formula, space group, case, method, calculated band-gap energy [eV]
CsHg2GaTe4, "I222, #23", -, PBEsol+D3(BJ), 1.27
Pt2PdIn4, "R-3m, #166", "(10-11) facet, 7.2 Å slab", HSE06, 0.00